Relaxed structures from a DFT study of the reaction O-SnCl3* + H2O → O-SnCl2(OH)* + HCl (co-reactant's ligand exchange; following O-H* + SnCl4 → O-SnCl3* + HCl; the grafted Sn is bonded to one O and two OH of the surface) on hydroxylated β-Ga2O3(010), with 5.8 terminal OH and 5.8 bridging OH per nm²

They can include metastable forms and reference structures, such as a clean host or a free molecule. Learned potentials proposed many of the starting structures, and made any amorphous part.

A slab (Cl2Ga48H32O89Sn), relaxed in r2SCAN+rVV10 with the first 64 atoms held:
172
Lattice="11.595 0 0 -2.9132 11.8541 0 0 0 30" pbc="T T F"
H 0.086 2.013 6
H 5.876 2.017 6.003
H 3.481 5.823 6.08
H 9.279 5.826 6.08
H 0.776 6.104 6.14
H 6.575 6.106 6.142
H 3.143 9.469 6.338
H 8.938 9.467 6.337
O 2.661 6.245 6.365
O 8.458 6.245 6.366
O -0.102 5.953 6.536
O 5.697 5.956 6.537
O 2.764 10.25 6.752
O 8.56 10.249 6.75
O -0.211 1.915 6.909
O 5.583 1.913 6.912
H -0.789 7.461 7.335
H 5.008 7.463 7.335
H 4.661 0.448 7.402
H 10.461 0.448 7.402
H -1.98 11.414 7.382
H 3.818 11.414 7.382
H 4.384 3.201 7.571
H 10.173 3.206 7.567
Ga 0.117 4.928 8.009
Ga 5.914 4.929 8.009
Ga 2.827 6.977 7.999
Ga 8.624 6.977 8
O 1.466 0.061 8.066
O 7.263 0.061 8.067
O -1.32 7.886 8.054
O 4.477 7.888 8.054
O 1.3 11.826 8.139
O 7.098 11.827 8.137
O 1.547 3.789 8.156
O 7.344 3.789 8.156
O 4.306 3.982 8.152
O 10.102 3.982 8.155
O 1.374 8.075 8.207
O 7.172 8.075 8.207
Ga 1.709 9.922 8.244
Ga 7.506 9.922 8.243
Ga 1.116 1.959 8.26
Ga 6.912 1.959 8.261
Ga 2.921 4.041 9.534
Ga 8.717 4.042 9.535
Ga 4.236 1.048 9.645
Ga 10.034 1.049 9.644
O 2.686 2.036 9.598
O 8.483 2.036 9.598
O 0.06 5.902 9.586
O 5.857 5.903 9.587
O 2.857 5.961 9.554
O 8.654 5.961 9.555
Ga -0.029 7.827 9.558
Ga 5.768 7.827 9.558
O 0.17 9.835 9.603
O 5.967 9.835 9.604
Ga -1.381 10.825 9.586
Ga 4.416 10.825 9.586
O 2.834 9.941 9.747
O 8.632 9.941 9.747
O 0.026 1.931 9.768
O 5.823 1.93 9.769
O 4.15 3.981 11.05
O -1.287 7.884 11.04
O 7.338 3.85 11.132
O 1.54 3.851 11.133
O 9.945 3.977 11.054
Ga -0.041 4.84 11.072
Ga 5.763 4.847 11.079
Ga 2.902 7.004 11.067
Ga 8.698 7.011 11.064
O 4.511 7.878 11.055
O 1.333 8.015 11.137
O 7.127 8.011 11.142
O 4.277 0.05 11.189
O 10.07 0.045 11.184
Ga 1.325 1.869 11.221
Ga 7.126 1.872 11.214
Ga 1.55 9.994 11.211
Ga 7.346 9.988 11.213
O -1.4 11.816 11.155
O 4.392 11.814 11.155
O 8.569 2.054 12.647
Ga 2.973 4.046 12.555
Ga 8.778 4.046 12.576
O 0.048 5.901 12.575
O 5.836 5.886 12.597
O 2.829 5.971 12.591
O 8.62 5.964 12.576
Ga -0.113 7.822 12.563
Ga 5.672 7.807 12.595
O 0.096 9.814 12.647
O 5.896 9.795 12.646
Ga 4.347 1.073 12.726
Ga 10.148 1.063 12.725
O 0.166 1.92 12.741
O 5.962 1.934 12.74
O 2.765 2.058 12.659
O 2.709 9.934 12.744
O 8.51 9.949 12.743
Ga -1.476 10.821 12.714
Ga 4.325 10.8 12.703
O 4.258 3.967 14.01
O 10.055 4.012 14.033
O -1.402 7.868 14.01
Ga 5.853 4.844 14.113
Ga 0.048 4.892 14.098
Ga 2.835 7.012 14.108
Ga 8.62 6.965 14.107
O 4.436 7.865 14.094
O 10.067 0.032 14.245
Ga 7.227 1.884 14.222
O 1.599 3.89 14.166
O 7.436 3.908 14.159
O 1.253 7.963 14.151
O 7.077 7.961 14.154
Ga 1.438 9.971 14.225
Ga 7.242 9.972 14.227
O 4.362 11.816 14.245
O 4.276 0.054 14.259
Ga 1.4 1.897 14.265
O -1.424 11.835 14.269
Ga 3.144 4.02 15.491
Ga -0.295 7.865 15.525
O 5.848 2.046 15.649
O 8.579 2.132 15.608
Ga 8.945 3.987 15.569
O 2.74 5.877 15.587
O 5.73 5.888 15.592
O 0.064 5.972 15.604
Ga 5.672 7.844 15.592
O 0.047 9.709 15.591
O 5.83 9.711 15.591
O 0.033 1.949 15.664
O 2.807 2.19 15.666
O 8.651 5.916 15.656
O 2.732 9.875 15.736
O 8.536 9.904 15.74
Ga 10.012 1.013 15.817
Ga 4.251 1.061 15.813
Ga -1.408 10.808 15.816
Ga 4.376 10.793 15.796
H -0.081 2.762 16.2
H -0.377 5.463 16.33
H 3.154 6.372 16.334
H 9.224 6.391 16.318
H 6.357 2.075 16.474
H 2.195 10.267 16.458
H 7.997 10.295 16.469
O 10.374 4.038 16.826
O -1.371 7.564 17.019
O 4.266 7.343 17.053
O 4.129 4.279 17.168
H 7.702 7.356 17.219
O 4.459 0.068 17.308
O 6.754 7.491 17.343
O 7.301 11.838 17.285
O -1.213 11.536 17.448
O 4.466 11.66 17.373
H -1.636 8.352 17.503
Sn 5.619 5.754 17.595
H 0.892 0.117 17.745
H 10.092 4.02 17.745
H 6.435 11.693 17.701
H 0.661 11.76 17.686
H 3.583 11.797 17.746
H 4.103 7.97 17.767
H 3.965 3.652 17.881
Cl 7.328 4.057 17.86
Cl 5.037 5.866 19.855

A slab (Cl2Ga48H32O89Sn), relaxed in r2SCAN+rVV10 with the first 64 atoms held:
172
Lattice="11.595 0 0 -2.9132 11.8541 0 0 0 30" pbc="T T F"
H 0.086 2.013 6
H 5.876 2.017 6.003
H 3.481 5.823 6.08
H 9.279 5.826 6.08
H 0.776 6.104 6.14
H 6.575 6.106 6.142
H 3.143 9.469 6.338
H 8.938 9.467 6.337
O 2.661 6.245 6.365
O 8.458 6.245 6.366
O -0.102 5.953 6.536
O 5.697 5.956 6.537
O 2.764 10.25 6.752
O 8.56 10.249 6.75
O -0.211 1.915 6.909
O 5.583 1.913 6.912
H -0.789 7.461 7.335
H 5.008 7.463 7.335
H 4.661 0.448 7.402
H 10.461 0.448 7.402
H -1.98 11.414 7.382
H 3.818 11.414 7.382
H 4.384 3.201 7.571
H 10.173 3.206 7.567
Ga 0.117 4.928 8.009
Ga 5.914 4.929 8.009
Ga 2.827 6.977 7.999
Ga 8.624 6.977 8
O 1.466 0.061 8.066
O 7.263 0.061 8.067
O -1.32 7.886 8.054
O 4.477 7.888 8.054
O 1.3 11.826 8.139
O 7.098 11.827 8.137
O 1.547 3.789 8.156
O 7.344 3.789 8.156
O 4.306 3.982 8.152
O 10.102 3.982 8.155
O 1.374 8.075 8.207
O 7.172 8.075 8.207
Ga 1.709 9.922 8.244
Ga 7.506 9.922 8.243
Ga 1.116 1.959 8.26
Ga 6.912 1.959 8.261
Ga 2.921 4.041 9.534
Ga 8.717 4.042 9.535
Ga 4.236 1.048 9.645
Ga 10.034 1.049 9.644
O 2.686 2.036 9.598
O 8.483 2.036 9.598
O 0.06 5.902 9.586
O 5.857 5.903 9.587
O 2.857 5.961 9.554
O 8.654 5.961 9.555
Ga -0.029 7.827 9.558
Ga 5.768 7.827 9.558
O 0.17 9.835 9.603
O 5.967 9.835 9.604
Ga -1.381 10.825 9.586
Ga 4.416 10.825 9.586
O 2.834 9.941 9.747
O 8.632 9.941 9.747
O 0.026 1.931 9.768
O 5.823 1.93 9.769
O 4.151 3.982 11.05
O -1.287 7.884 11.039
O 7.337 3.848 11.131
O 1.54 3.851 11.134
O 9.945 3.975 11.053
Ga -0.041 4.841 11.073
Ga 5.764 4.848 11.08
Ga 2.901 7.006 11.065
Ga 8.699 7.01 11.066
O 4.51 7.879 11.054
O 1.332 8.016 11.137
O 7.128 8.012 11.142
O 4.276 0.049 11.188
O 10.07 0.044 11.183
Ga 1.325 1.87 11.22
Ga 7.126 1.871 11.214
Ga 1.55 9.993 11.211
Ga 7.346 9.988 11.214
O -1.4 11.818 11.154
O 4.392 11.813 11.156
O 8.569 2.05 12.647
Ga 2.975 4.047 12.554
Ga 8.778 4.045 12.575
O 0.048 5.9 12.577
O 5.836 5.889 12.598
O 2.828 5.971 12.588
O 8.617 5.962 12.576
Ga -0.117 7.821 12.565
Ga 5.673 7.81 12.589
O 0.094 9.815 12.646
Ga 4.345 1.069 12.727
Ga 10.148 1.061 12.724
O 0.167 1.918 12.741
O 5.962 1.926 12.74
O 2.767 2.06 12.661
O 5.895 9.798 12.651
O 2.708 9.935 12.746
O 8.509 9.956 12.745
Ga -1.475 10.824 12.714
Ga 4.323 10.801 12.705
O 4.259 3.972 14.012
O 10.061 4.002 14.028
O -1.414 7.87 14.002
O 7.433 3.901 14.149
Ga 5.857 4.846 14.114
Ga 0.047 4.897 14.103
Ga 2.829 7.014 14.103
Ga 8.615 6.954 14.116
O 4.432 7.867 14.088
O 1.245 7.961 14.147
O 7.078 7.967 14.147
O 10.064 0.033 14.247
Ga 7.226 1.884 14.22
O 1.597 3.89 14.166
Ga 1.433 9.963 14.225
Ga 7.251 9.973 14.233
O 4.276 0.05 14.263
Ga 1.4 1.901 14.264
O -1.419 11.841 14.267
O 4.361 11.813 14.253
Ga 3.141 4.025 15.49
Ga -0.329 7.861 15.532
O 5.844 2.053 15.643
O 8.574 2.136 15.613
Ga 8.952 3.99 15.564
O 2.738 5.875 15.579
O 5.733 5.896 15.594
O 8.63 5.887 15.637
O 0.064 5.973 15.613
Ga 5.675 7.84 15.57
O 0.043 9.703 15.592
O 5.838 9.704 15.611
O 0.038 1.946 15.673
O 2.811 2.195 15.669
O 2.731 9.867 15.734
Ga 10.01 1.021 15.814
Ga 4.252 1.061 15.812
O 8.54 9.937 15.757
Ga -1.393 10.822 15.818
Ga 4.376 10.784 15.797
H -0.08 2.76 16.208
H -0.405 5.472 16.326
H 3.157 6.376 16.323
H 9.099 6.415 16.349
H 6.344 2.121 16.47
H 2.197 10.257 16.459
H 7.999 10.366 16.467
O 10.369 4.027 16.83
O 4.238 7.33 17.044
O -1.424 7.548 16.995
O 4.11 4.298 17.187
O 4.482 0.083 17.314
O 6.841 7.43 17.255
H -1.91 8.316 17.309
O 7.276 11.837 17.283
O -1.18 11.583 17.434
O 4.473 11.607 17.399
Sn 5.618 5.756 17.589
H 0.952 0.221 17.709
H 10.08 4.045 17.747
H 3.994 7.94 17.749
H 6.399 11.714 17.684
H 0.685 11.771 17.693
H 3.59 11.796 17.747
H 4.022 3.609 17.855
Cl 7.28 4.031 17.881
H 6.791 8.11 17.938
Cl 5.109 6.008 19.863

A slab (Cl2Ga48H32O89Sn), relaxed in r2SCAN+rVV10 with the first 64 atoms held:
172
Lattice="11.595 0 0 -2.9132 11.8541 0 0 0 30" pbc="T T F"
H 0.086 2.013 6
H 5.876 2.017 6.003
H 3.481 5.823 6.08
H 9.279 5.826 6.08
H 0.776 6.104 6.14
H 6.575 6.106 6.142
H 3.143 9.469 6.338
H 8.938 9.467 6.337
O 2.661 6.245 6.366
O 8.458 6.245 6.366
O -0.102 5.953 6.536
O 5.697 5.956 6.538
O 8.56 10.249 6.75
O 2.764 10.25 6.752
O -0.211 1.915 6.909
O 5.583 1.913 6.912
H -0.789 7.461 7.334
H 5.008 7.463 7.335
H 4.661 0.448 7.402
H 10.461 0.448 7.402
H -1.98 11.414 7.382
H 3.818 11.414 7.382
H 4.384 3.201 7.571
H 10.173 3.206 7.567
Ga 0.117 4.928 8.009
Ga 5.914 4.929 8.009
Ga 2.827 6.977 7.999
Ga 8.624 6.977 8
O 1.466 0.061 8.066
O 7.262 0.062 8.067
O -1.32 7.886 8.054
O 4.476 7.888 8.054
O 1.3 11.826 8.138
O 7.098 11.827 8.137
O 1.547 3.789 8.156
O 7.344 3.789 8.156
O 4.306 3.982 8.152
O 10.102 3.982 8.155
O 1.374 8.075 8.206
O 7.172 8.075 8.206
Ga 1.709 9.922 8.244
Ga 7.506 9.922 8.244
Ga 1.116 1.959 8.26
Ga 6.912 1.959 8.261
Ga 2.921 4.041 9.534
Ga 8.717 4.042 9.535
Ga 4.236 1.048 9.644
Ga 10.034 1.049 9.644
O 2.686 2.036 9.598
O 8.483 2.036 9.598
O 0.06 5.902 9.586
O 5.857 5.903 9.587
O 2.857 5.961 9.554
O 8.654 5.961 9.554
Ga -0.03 7.827 9.558
Ga 5.768 7.827 9.558
O 0.17 9.834 9.603
O 5.967 9.835 9.604
Ga -1.381 10.825 9.586
Ga 4.416 10.825 9.586
O 2.834 9.941 9.747
O 8.632 9.941 9.747
O 0.026 1.931 9.768
O 5.823 1.93 9.769
O 4.15 3.979 11.047
O -1.29 7.88 11.041
O 4.503 7.888 11.043
O 1.538 3.85 11.132
O 7.34 3.847 11.136
O 9.94 3.979 11.066
Ga -0.045 4.842 11.076
Ga 5.767 4.835 11.071
Ga 2.897 7.009 11.062
Ga 8.699 7 11.072
O 1.329 8.015 11.139
O 7.13 8.013 11.132
O 10.077 0.047 11.187
O 4.275 0.051 11.19
Ga 1.324 1.869 11.223
Ga 7.131 1.872 11.216
Ga 1.546 9.995 11.211
Ga 7.351 9.994 11.212
O -1.402 11.819 11.155
O 4.397 11.812 11.155
Ga 2.97 4.049 12.547
Ga 8.785 4.042 12.609
O 0.034 5.89 12.588
O 5.836 5.898 12.575
O 2.811 5.968 12.58
O 8.615 5.967 12.592
Ga -0.122 7.816 12.567
Ga 5.685 7.813 12.553
O 0.097 9.814 12.643
O 5.894 9.793 12.649
Ga 4.352 1.071 12.732
Ga 10.153 1.059 12.734
O 0.167 1.929 12.747
O 5.974 1.915 12.74
O 8.573 2.044 12.651
O 2.773 2.067 12.668
O 2.708 9.936 12.742
O 8.515 9.945 12.738
Ga -1.471 10.82 12.715
Ga 4.324 10.801 12.704
O 4.264 4.031 14.002
O 4.397 7.843 14.042
O -1.397 7.883 14.018
O 10.014 4.004 14.091
Ga 0.009 4.867 14.111
Ga 5.878 4.867 14.091
Ga 2.795 6.987 14.102
Ga 8.628 6.973 14.126
O 1.245 7.96 14.146
O 7.068 7.966 14.129
O 10.071 0.017 14.249
Ga 7.239 1.865 14.231
O 1.604 3.909 14.171
O 7.427 3.898 14.155
Ga 1.443 9.978 14.224
Ga 7.261 9.962 14.232
O 4.285 0.056 14.27
Ga 1.402 1.901 14.271
O -1.423 11.838 14.267
O 4.372 11.789 14.264
Ga 3.147 4.018 15.471
Ga 5.585 7.823 15.478
Ga -0.274 7.862 15.529
O 5.831 2.034 15.594
O 8.58 2.108 15.607
O 2.815 5.907 15.633
O 5.91 5.945 15.584
O 0.11 5.956 15.603
O 0.068 9.718 15.583
O 5.844 9.655 15.628
O 0.033 1.965 15.663
O 2.806 2.193 15.657
Ga 8.851 4 15.666
O 8.692 5.95 15.66
O 2.76 9.834 15.723
O 8.559 9.888 15.729
Ga 10.02 1.015 15.817
Ga 4.25 1.061 15.828
Ga -1.39 10.808 15.815
Ga 4.396 10.776 15.817
H -0.093 2.771 16.204
H -0.373 5.484 16.322
H 6.2 2.516 16.351
H 3.283 6.354 16.366
H 9.185 6.448 16.367
H 2.224 10.184 16.465
H 8.025 10.258 16.47
O 10.333 4.02 16.867
O 4.283 4.211 17.047
O 7.275 4.037 17.144
O -1.241 7.536 17.058
O 4.603 7.291 17.152
O 4.481 0.083 17.324
O 7.319 11.828 17.277
O 4.502 11.547 17.437
O -1.207 11.567 17.431
H -1.614 8.297 17.513
Sn 5.893 5.533 17.555
H 0.885 0.127 17.723
H 6.455 11.68 17.697
H 0.691 11.765 17.712
H 3.625 11.82 17.742
H 4.018 3.722 17.837
H 10.13 4.141 17.799
H 7.521 3.525 17.924
H 4.561 7.945 17.861
Cl 7.408 7.24 18.246
Cl 5.343 4.872 19.761

A slab (Cl2Ga48H32O89Sn), relaxed in r2SCAN+rVV10 with the first 64 atoms held:
172
Lattice="11.595 0 0 -2.9132 11.8541 0 0 0 30" pbc="T T F"
H 0.086 2.013 6
H 5.876 2.017 6.003
H 3.481 5.823 6.08
H 9.279 5.826 6.08
H 0.776 6.104 6.14
H 6.575 6.106 6.142
H 3.143 9.469 6.338
H 8.938 9.467 6.337
O 2.661 6.245 6.365
O 8.458 6.245 6.366
O -0.102 5.953 6.536
O 5.697 5.956 6.537
O 2.764 10.25 6.752
O 8.56 10.249 6.75
O -0.211 1.915 6.909
O 5.583 1.913 6.912
H -0.789 7.461 7.335
H 5.008 7.463 7.335
H 4.661 0.448 7.402
H 10.461 0.448 7.402
H -1.98 11.414 7.382
H 3.818 11.414 7.382
H 4.384 3.201 7.571
H 10.173 3.206 7.567
Ga 0.117 4.928 8.009
Ga 5.914 4.929 8.009
Ga 2.827 6.977 7.999
Ga 8.624 6.977 8
O 1.466 0.061 8.066
O 7.263 0.061 8.067
O -1.32 7.886 8.054
O 4.477 7.888 8.054
O 1.3 11.826 8.139
O 7.098 11.827 8.137
O 1.547 3.789 8.156
O 7.344 3.789 8.156
O 4.306 3.982 8.152
O 10.102 3.982 8.155
O 1.374 8.075 8.207
O 7.172 8.075 8.207
Ga 1.709 9.922 8.244
Ga 7.506 9.922 8.243
Ga 1.116 1.959 8.26
Ga 6.912 1.959 8.261
Ga 2.921 4.041 9.534
Ga 8.717 4.042 9.535
Ga 4.236 1.048 9.645
Ga 10.034 1.049 9.644
O 2.686 2.036 9.598
O 8.483 2.036 9.598
O 0.06 5.902 9.586
O 5.857 5.903 9.587
O 2.857 5.961 9.554
O 8.654 5.961 9.555
Ga -0.029 7.827 9.558
Ga 5.768 7.827 9.558
O 0.17 9.835 9.603
O 5.967 9.835 9.604
Ga -1.381 10.825 9.586
Ga 4.416 10.825 9.586
O 2.834 9.941 9.747
O 8.632 9.941 9.747
O 0.026 1.931 9.768
O 5.823 1.93 9.769
O -1.289 7.881 11.041
O 4.507 7.877 11.043
O 1.54 3.851 11.13
O 7.337 3.853 11.135
O 4.151 3.986 11.052
O 9.94 3.981 11.061
Ga -0.042 4.837 11.069
Ga 5.765 4.85 11.088
Ga 2.897 7.008 11.062
Ga 8.699 7.003 11.07
O 1.329 8.014 11.139
O 7.129 8.009 11.133
O 4.274 0.049 11.189
O 10.071 0.046 11.185
Ga 1.327 1.872 11.221
Ga 7.125 1.875 11.217
Ga 1.547 9.994 11.21
Ga 7.347 9.992 11.21
O -1.399 11.818 11.155
O 4.392 11.815 11.155
O 8.567 2.058 12.649
Ga 8.77 4.05 12.589
Ga 2.977 4.051 12.556
O 0.042 5.895 12.577
O 5.841 5.894 12.608
O 2.811 5.969 12.578
O 8.611 5.968 12.588
Ga -0.122 7.817 12.565
Ga 5.685 7.809 12.557
O 0.093 9.805 12.647
O 5.892 9.791 12.639
Ga 4.35 1.071 12.728
Ga 10.145 1.066 12.727
O 0.164 1.925 12.738
O 5.964 1.931 12.74
O 2.776 2.07 12.66
O 2.706 9.933 12.742
O 8.515 9.934 12.735
Ga -1.476 10.817 12.711
Ga 4.323 10.801 12.702
O 4.261 4.057 14.028
O -1.404 7.844 14.019
O 4.389 7.851 14.031
O 10.032 4.02 14.055
Ga 0.03 4.868 14.085
Ga 2.805 6.984 14.108
Ga 8.607 6.957 14.133
O 7.057 7.958 14.142
O 10.078 0.021 14.237
Ga 7.225 1.882 14.231
O 1.591 3.883 14.159
O 7.425 3.914 14.177
Ga 5.876 4.897 14.16
O 1.238 7.951 14.167
Ga 1.441 9.976 14.225
Ga 7.258 9.964 14.223
O 4.368 11.81 14.248
O 4.274 0.051 14.258
Ga 1.397 1.892 14.262
O -1.431 11.833 14.26
Ga 3.15 4.005 15.493
Ga -0.307 7.884 15.531
Ga 5.549 7.862 15.489
O 5.827 2.022 15.609
O 8.598 2.119 15.584
O 2.801 2.177 15.639
Ga 8.918 3.989 15.615
O 0.151 5.937 15.636
O 2.724 5.891 15.63
O 0.048 9.723 15.581
O 5.845 9.699 15.58
O 0.029 1.953 15.658
O 8.661 5.916 15.666
O 5.823 5.968 15.661
O 2.751 9.863 15.708
O 8.558 9.884 15.726
Ga 4.241 1.047 15.824
Ga 10.019 0.999 15.814
Ga -1.404 10.821 15.819
Ga 4.387 10.796 15.802
H 1.78 5.956 15.916
H -0.087 2.76 16.2
H -0.375 5.434 16.325
H 6.224 2.355 16.433
H 9.147 6.419 16.38
H 2.225 10.203 16.462
H 8.017 10.249 16.466
O 10.391 4.059 16.828
O -1.289 7.502 17.034
O 4.18 4.213 17.096
O 4.608 7.555 17.153
O 4.476 0.056 17.31
O 7.321 11.818 17.275
O 4.525 11.545 17.427
O -1.214 11.579 17.433
H -1.702 8.242 17.489
H 0.874 0.122 17.738
Cl 7.262 3.858 17.719
Sn 5.596 5.714 17.669
H 6.456 11.678 17.697
H 0.69 11.751 17.711
H 10.123 4.095 17.751
H 4.749 8.233 17.826
H 3.664 11.836 17.759
H 3.872 3.767 17.896
Cl 7.332 7.241 18.397
O 4.747 5.41 19.414
H 5.286 5.775 20.123
